{"compound": "slab of Si(100)-(2×1) with one NH2 and one H bonded to every dimer, NH2 lining one side of the row and H the other", "system": "etch step (*Si)2(*SiH)Si(NH2) + HF(g) → (*Si)2(*SiH)SiF + NH3(g) (HF replacing NH2), computational cell spanning 1.18 nm² in the surface plane", "method": "transition-state theory on HSE06-D3(BJ)//r2SCAN+rVV10 with a ωB97M-V cluster correction", "remark": "r2SCAN+rVV10 missed its lab check on barriers", "base-10 logarithm of the reaction rate in s⁻¹ per unoccupied site, starting from the gaseous reactant at 1 Torr and 250 °C": 4.0, "base-10 logarithm of the reaction rate in s⁻¹ per unoccupied site, starting from the gaseous reactant at 1 Torr and 600 °C": 3.2, "log base 10 of the per-second reaction rate constant of the adsorbed species at 25 °C": 5.1, "log base 10 of the per-second reaction rate constant of the adsorbed species at 250 °C": 8.2, "log base 10 of the per-second reaction rate constant of the adsorbed species at 600 °C": 9.9}
{"compound": "α-cristobalite SiO2(101) with a single-silanol density of 4.9 nm⁻²", "system": "reaction O-SiH(NMe2)2* + NH2 → O-Si(NMe2)2* + NH3 (hydrogen abstraction by a radical; following O-H* + SiH(NMe2)3 → O-SiH(NMe2)2* + HNMe2; the grafted Si is bonded to one O of the surface), calculated in a cell of 1.63 square nanometers", "method": "transition-state theory on HSE06-D3(BJ)//r2SCAN+rVV10 with a ωB97M-V cluster correction", "remark": "not checked against measurements; depends by tenths of an eV on whether the radical is hydrogen-bonded; depends on whether the radical takes a hydrogen bond", "base-10 logarithm of the forward reaction rate (s⁻¹ per vacant site) for the gaseous reactant at 1 Torr and 100 °C": 3.3, "base-10 logarithm of the forward reaction rate (s⁻¹ per vacant site) for the gaseous reactant at 1 Torr and 200 °C": 3.1, "base-10 logarithm of the forward reaction rate (s⁻¹ per vacant site) for the gaseous reactant at 1 Torr and 300 °C": 2.9, "base-10 logarithm of the forward reaction rate (s⁻¹ per vacant site) for the gaseous reactant at 1 Torr and 400 °C": 2.9, "base-10 log of the elementary-step rate constant, in s⁻¹, from the adsorbed initial state at 100 °C": 10.1, "base-10 log of the elementary-step rate constant, in s⁻¹, from the adsorbed initial state at 200 °C": 10.6}